Simulation summary

When Fe2CoBeSi2 (space group I4/mmm) is calculated with DFT-r2SCAN, the theoretical band gap is 0.00 eV.

When Lu2LiPS2 (space group P-3m1) is calculated with DFT-HSE06, the theoretical band gap is 1.15 eV.